DFT results

formula & space group & system & method & remark & result \\
\hline
gas-phase dissociation AlMe2(OPh) → AlMe(OPh) + CH3 & - & - & r2SCAN-D4//ωB97X-D3(BJ) & not checked against measurements & 0 K bond dissociation energy 3.27 eV \\
bulk crystalline MgF2 & P42/mnm & etch reaction MgF2(s) + H2(g) → MgHF(g) + HF(g) & HSE06-D3(BJ)//r2SCAN+rVV10 & only r2SCAN+rVV10 has a lab check's verdict & overall energy of reaction per atom etched 5.74 eV \\
gas-phase reaction AlMeCl2 + HF → AlFCl2 + CH4 & - & - & ωB97M-V//PBE0-D3(BJ) & - & heat of reaction at 298 K (ΔH, negative if exothermic) -159.3 kJ/mol; G(products) − G(reactants) at 298 K and 1 bar -156 kJ/mol; G(products) − G(reactants) at 500 K and 1 bar -154 kJ/mol; G(products) − G(reactants) at 700 K and 1 bar -152 kJ/mol \\
reaction Ni(acac)* → Ni(CH3C(O)CHC(CH2)O)* + H* on Si-terminated NiSi2(111) & - & acac: acetylacetonate & rev-vdW-DF2 & this method missed its lab check; the barrier may be far too high, as the path may not begin at the reactant's lowest pose & activation energy from the adsorbed reactant 1.27 eV \\
gas-phase dissociative ionization e⁻ + Ta(iPr)Cl4 → TaCl4⁺ + iPr + 2 e⁻ & - & - & PBE0-D3(BJ)//ωB97X-D3(BJ) & not checked against measurements & thermodynamic threshold energy at 0 K 9.15 eV \\
diffusion of the Si self-interstitial along the coincidence interface of B20 CoSi(001) with Ta-terminated WC-type TaN(0001) & - & commensurate 8:21 interface supercell, rotated 0°, TaN strained -0.5%/-1.5% & RPBE & the same calculation in r2SCAN missed its lab check; an idealized interface; not relaxed in its magnetic state; the defect's lowest form includes an antisite, and might come apart; the interface was relaxed in a higher electronic state & defect segregation energy, E_seg, from the CoSi bulk to the boundary (negative for attraction) -4.13 eV \\
TiH2 → TiH + H (gas phase) & - & - & CCSD(T)//ωB97X-D3(BJ) & not checked against measurements & 0 K bond dissociation energy 2.79 eV \\
gaseous TiCl3(OtBu) & - & name: (tert-butoxo)trichlorotitanium & B2GP-PLYP-D3(BJ)//ωB97X-D3(BJ) & not checked against measurements & vertical ionization energy 10.96 eV; EA_vert 1.19 eV; adiabatic EA 1.92 eV; vertical electron detachment energy of the anion 2.45 eV \\
gaseous Hacnac & - & name: 4-methylamino-3-penten-2-one & ωB97M-V//ωB97X-D3(BJ) & - & energy change of the cation on relaxation from the neutral geometry -0.19 eV \\
gas-phase reaction SnMe3(tBu) → SnHMe3 + Me2C=CH2 & - & - & PBE0-D3(BJ) & not checked against measurements & one-step enthalpic barrier at 298 K 321.3 kJ/mol; entropy of activation at 298 K and 1 bar (one step) 7 J/(mol K) \\
Mg and W co-doped wurtzite AlN (12.5% and 4.17% of cation sites, respectively) & - & zero stress, one Al40Mg6W2N48 special quasirandom structure (SQS) & DFT-LDA & the same calculation in r2SCAN+rVV10 missed its lab check & k_t² 13.2 % \\
β-phase Si3N4(0001) covered by 6.0 OH and 6.0 NH per nm² & - & reaction N-H* + hexyne → N-(hexyne·H)* (hexyne = 3-hexyne), lateral cell area: 1.50 nm² & r2SCAN+rVV10 & not checked against measurements; the slab has a lower form & energy of the adsorbed products relative to the separated reactants -0.41 eV \\
the aqueous cleavage of the Si-O bond of SiF3-OSiF3 (a cluster model of SiO2) by OH⁻ & - & 3 further explicit waters, etchant at 1 mol/L, associative path & ωB97M-V/SMD//B3LYP-D4 & this method missed its lab check & gas-phase electronic energy component of the Gibbs free energy of activation at 25 °C 20.8 kJ/mol; continuum solvation contribution to ΔG‡ at 25 °C 29.9 kJ/mol; zero-point component ΔE_ZPE of the Gibbs activation energy at 25 °C -3.2 kJ/mol; thermal enthalpy term ΔH‡_therm of the Gibbs energy of activation at 25 °C -2.0 kJ/mol; entropy term (-TΔS) of the free energy barrier at 25 °C 3.1 kJ/mol \\
a free-standing (110) film of 8 cation layers cut from polar orthorhombic (Pca21) Hf0.5Zr0.5O2 & - & polar axis c, Hf and Zr in alternate planes, at +1.5% biaxial strain, bare & PBEsol on r2SCAN+rVV10 geometries & not checked against measurements & E_surf (mean of both faces, relative to the equally strained crystal) 1.52 J/m2; total energy referenced to the zero-strain bulk monoclinic phase (space group P21/c) 527.6 meV per cation; E_rel of the parent bulk at equal strain (ref. unstrained bulk m-phase, P21/c) 78.2 meV per cation; magnitude of the vacuum-level offset between the two faces 0.00 eV \\
N2H4* → NH2NH* + H* on ethylbenzene-precovered Mo(110) (1.7 molecules/nm²) & - & 1.75 nm² cell, PhEt: ethylbenzene & harmonic transition-state theory on rev-vdW-DF2 & this method missed its lab check on clean surfaces' barriers; the search may have missed a lower arrangement of the layer & log10 k_f(200 °C) in s⁻¹ 10.3; log10 k_f(300 °C) in s⁻¹ 10.8; log10 k_f(400 °C) in s⁻¹ 11.1; log10(k_rev/s⁻¹) at 300 °C, per site at unit coverages -2.5 \\
Cl⁺ fragment ion production via e⁻ + TiCl3I → TiCl2I + Cl⁺ + 2e⁻ in the gas phase & - & - & ωB97M-V//ωB97X-D3(BJ) & not checked against measurements & thermodynamic threshold energy at 0 K 16.59 eV \\
N2 adsorbed on Si-terminated C54-TiSi2(111) & - & - & detailed balance with unit sticking on rev-vdW-DF2 & this method missed its lab check on binding energies & log₁₀ of the desorption rate coefficient in s⁻¹ at 200 °C 12.2; log₁₀ of the desorption rate coefficient in s⁻¹ at 300 °C 12.7; log₁₀ of the desorption rate coefficient in s⁻¹ at 400 °C 13.1 \\
ZnInGaO4 & No. 160 & Zn-site Sb, ordered approximant, 1e20 defects/cc, each with charge +3, excl. free-carrier scattering, directional avg. & HSE06 (partly with r2SCAN force constants) + T-matrix and Boltzmann transport & the same calculation in r2SCAN missed its lab check on dopants that give free carriers; the defect's scattering is probably a little low; the real, disordered material conducts heat much less well; probably a little high, from the phonon mesh & lattice thermal conductivity suppression (1 − κ_L/κ_L,0) at 300 K 28 %; additional thermal resistivity at 300 K 15 m K/kW \\
adsorbed SiHCl2 on the Si-terminated (011) surface of MnP-type RhSi (axis convention b < a < c) & - & - & rev-vdW-DF2 & this method missed its lab check; some starts fell apart, so it may be short-lived & formation energy taking HCl(g), SiH4(g) and H2(g) as reference states -3.05 eV \\
H-Ge(100) surface (2×1, 1 H on each dimer atom) & - & etch step (*Ge)2GeF2 + HCl(g) → (*Ge)GeClF2 + *GeH (HCl breaking the Ge-Ge back bond; once the site has reacted with 1 HF), periodic slab with a lateral area of 1.28 nm² & r2SCAN+rVV10 & this method missed its lab check on barriers & forward barrier from the adsorbed state 1.78 eV; transition-state energy relative to the separated reactants 1.47 eV; reverse barrier 1.70 eV \\
H-loss channel forming TaH4⁻ in DEA to gaseous TaH5 & - & - & PBE0-D3(BJ)//ωB97X-D3(BJ) & not checked against measurements & thermodynamic threshold energy at 0 K 1.30 eV \\
NiAl & No. 221 & V_Al–H complex, H with 2 Ni and 2 Al neighbors, one Ni having left its site to become an antisite on the Al sublattice, including vacancy formation, H and Al chemical potentials from gaseous H2 and pure Al & r2SCAN+rVV10 on rescaled r2SCAN geometries & not checked against measurements & solution energy E_sol excluding zero-point energy 2.36 eV; energy of solution corrected for zero-point vibrations using r2SCAN frequencies 2.43 eV \\
amorphous InGaZnO_x (In/Ga/Zn molar ratio 1/3/2) & - & Ga atom (bonded to 4 O; 2.50 Å from the defect) at interstitial H (charge -1; as a hydroxyl; nearest metals Ga at 2.4 Å, Ga at 2.5 Å, Ga at 2.5 Å, Ga at 2.7 Å and In at 3.3 Å) & LAK on r2SCAN geometries & such values missed their lab check; a learned potential made the glass; it may ionize in a larger cell; metals trap two of the electrons, and in HSE06 such forms are almost never as stable as charge +1 & nuclear quadrupole coupling constant C_Q of ⁷¹Ga 15.2 MHz \\
60°-aligned WSe2 (bottom)/MoSe2 (top) heterobilayer with stacking order AbA-CbC & - & bottom-up stacking notation, uppercase anions, strained into a commensurate 1×1 cell, clamped-ion calculation with symmetric dual-gate doping and 300 K carriers & rev-vdW-DF2 & not checked against measurements & fraction of the added charge held by layer 1 from the bottom with the stack doped to 3×10¹³ holes per cm² 0.63; fraction of the added charge held by layer 2 from the bottom with the stack doped to 3×10¹³ holes per cm² 0.37; fraction of the added charge held by layer 1 from the bottom with the stack doped to 1×10¹³ holes per cm² 0.67; fraction of the added charge held by layer 2 from the bottom with the stack doped to 1×10¹³ holes per cm² 0.33; fraction of the added charge held by layer 1 from the bottom with the stack doped to 0.3×10¹³ holes per cm² 0.71; fraction of the added charge held by layer 2 from the bottom with the stack doped to 0.3×10¹³ holes per cm² 0.29 \\